Substitutional phosphorus on the oxygen site in monoclinic HfO2 [No. 14] (on the O site with 4 Hf neighbours at a mean 2.20 Å, net spin 1 μB at charge +4 and 0 μB at charge +3) was studied in HSE06 hybrid DFT (remark: it has rearranged away from the named sites; one charge is never the lowest (negative U)), where its transition level above valence band (+4/+3) equals 1.71 eV and its transition level below conduction band (+4/+3) equals 4.01 eV.
Substitutional gold on the indium site in InP was studied in G0W0@r2SCAN + r2SCAN+rVV10 relaxation energies (remark: spin-orbit coupling matters here, and is left out; less sure for a partly filled d or f shell; not converged with the cell's size; not checked against measurements), where its transition level above valence band (-1/-2) equals 0.95 eV.
Within DD-r2SCAN, interstitial Fe in zinc-blende SiGe [F-43m] (an ordered alloy, net spin 3 μB at charge +1 and 2 μB at charge 0) is found to have a transition level above valence band (+1/0) of 0.45 eV and a transition level below conduction band (+1/0) of 0.64 eV.
H substituting for Se in free-standing monolayer 1T-ZrSe2 was studied in dielectric-dependent range-separated hybrid r2SCAN (remark: a shallow level, mostly set by the cell's size; depends on the cell's size; such values missed their lab check), where its transition level above valence band (+1/0) equals 1.31 eV, its transition level below conduction band (+1/0) equals 0.51 eV and its transition level relative to the vacuum level (+1/0) equals -5.19 eV.
Within r2SCAN+rVV10 with HSE06 band edges, a tantalum interstitial defect in gamma-InSe (remark: a lower state may be missing; spin-orbit coupling matters here, and is left out; less sure for a partly filled d or f shell; a charge may not be stable) is found to have a transition level above valence band (+2/+1) of 0.87 eV, a transition level below conduction band (+2/+1) of 0.29 eV, a transition level above valence band (+1/0) of 0.91 eV, a transition level below conduction band (+1/0) of 0.24 eV, a transition level above valence band (0/-1) of 0.95 eV and a transition level below conduction band (0/-1) of 0.21 eV.
Within DD-RSH-CAM, a nickel interstitial defect in 2H-MoS2 [No. 194] (remark: a lower state may be missing; less sure for a partly filled d or f shell; a charge may not be stable; this method missed its lab check) is found to have a transition level above valence band (+2/+1) of 0.98 eV, a transition level below conduction band (+2/+1) of 0.49 eV, a transition level above valence band (+1/0) of 1.17 eV and a transition level below conduction band (+1/0) of 0.30 eV.
Within HSE06 + a hydrogenic model with r2SCAN's band mass, La on Zn's site in zinc-blende ZnSe [F-43m] (remark: less sure for a partly filled d or f shell; the host's gap may be too narrow; this method missed its lab check) is found to have a transition level above valence band (+1/0) of 2.40 eV and a transition level below conduction band (+1/0) of 0.02 eV.
Within DD-r2SCAN, Os on Si's site in β-Si3N4 [P63/m] (net spin 1 μB at charge -3 and 2 μB at charge -4) (remark: one charge is never the lowest (negative U); the spin is unsure; an unsure charge correction) is found to have a transition level above valence band (-3/-4) of 5.26 eV and a transition level below conduction band (-3/-4) of 1.69 eV.
Within HSE06 hybrid DFT, 4% biaxially tensile-strained free-standing ML 2H-WSe2 containing one N_Se defect (remark: a charge is only barely stable; such values missed their lab check) is found to have a transition level above valence band (+1/0) of 0.03 eV, a transition level below conduction band (+1/0) of 1.46 eV and a transition level relative to the vacuum level (+1/0) of -5.56 eV.
Within dielectric-dependent range-separated hybrid r2SCAN, indium adatom on a free-standing trigonal-prismatic (2H) MoTe2 monolayer (remark: such values missed their lab check) is found to have a transition level above valence band (+1/0) of 1.18 eV, a transition level below conduction band (+1/0) of 0.72 eV and a transition level relative to the vacuum level (+1/0) of -4.22 eV.
a single hydrogen atom adsorbed on a suspended GaTe monolayer was studied in r2SCAN+rVV10 (remark: the same atoms are lower as another defect; such values missed their lab check), where its transition level above valence band (+1/0) equals 1.10 eV, its transition level below conduction band (+1/0) equals 0.74 eV, its transition level relative to the vacuum level (+1/0) equals -4.43 eV, its transition level above valence band (0/-1) equals 1.53 eV, its transition level below conduction band (0/-1) equals 0.32 eV and its transition level relative to the vacuum level (0/-1) equals -4.01 eV.
Al on Ti's site next to a vacancy of O in anatase TiO2 [I41/amd] (in its lowest form at each charge) was studied in DD-r2SCAN (remark: not checked against measurements), where its transition level above valence band (+2/+1) equals 0.79 eV, its pressure coefficient of the transition level's height above the valence band (+2/+1) equals -11 meV/GPa and its pressure coefficient of the transition level's depth below the conduction band (+2/+1) equals 10 meV/GPa.